We ran PBEsol+SOC on VYOSe₂ (C2/m, no. 12) (at 5 gigapascals) and found that its magnetic moment is 0.40 μB/atom.

When full-Heusler AlCo₂Cr (+2% (001) biaxial strain) is calculated with r2SCAN (remark: without LO-TO splitting), the highest optical phonon frequency at Γ is 363 cm-1.